Simulation summary

CHCCHCO on Ru(101̄1); rev-vdW-DF2; nearest-neighbour C_ads–Ru_surf distance 2.02 Å; nearest-neighbour O_ads–Ru_surf distance 2.09 Å; max. C-H bond length (adsorbate) 1.10 Å; longest C–C bond in the adsorbed species 1.43 Å; C–O bond length in the adsorbate 1.37 Å